* OH elimination from gaseous Cu(OH)<sub>2</sub>⁺ yielding Cu(OH)⁺: ωB97M-V//ωB97X-D3(BJ) (remark: not checked against measurements) energy of dissociation at 0 K 1.89 eV
* t-ZrO<sub>2</sub> (space group P42/nmc) with 6.25% Y on cation sites, 1.56% compensating V_O and 3.12% uncompensated V_O, each per O site, σ = 0, single SQS configuration, Zr<sub>30</sub>Y<sub>2</sub>O<sub>61</sub>: r2SCAN+rVV10 (remark: not checked against measurements) arithmetic mean of the Voigt and Reuss bulk moduli 192 GPa, isotropic aggregate shear modulus, (G<sub>V</sub> + G<sub>R</sub>)/2 71 GPa